{"compound": "gas-phase reaction SiH3N(CH3)2 + HBr → SiH3Br + HN(CH3)2", "method": "r2SCAN-D4//ωB97X-D3(BJ)", "ΔrH(298 K) [kJ mol⁻¹]": -39.0}
{"compound": "the gas-phase ligand exchange InCl3 + SiF4 → InCl2F + SiClF3", "method": "CCSD(T)//ωB97X-D3(BJ)", "remark": "not checked against measurements", "ΔrH(298 K) [kJ mol⁻¹]": 116.5}